| formula | case | functional | remark | Al 2p binding energy relative to the Fermi level, calibrated to one measured line [eV] |
|---|---|---|---|---|
| Ti₃AlC(001)/a-HfO₂/Ti₃AlC(001) stack | Al atom (bonded to 12 Ti at 2.84 to 3.14 Å; 4.1 Å into the electrode from the electrode's outer plane) in a stack | LAK ΔSCF on r²SCAN geometries | atoms' shifts narrowly missed their lab check; one small model of the interface; the stack's own moments are left out | 72.19 |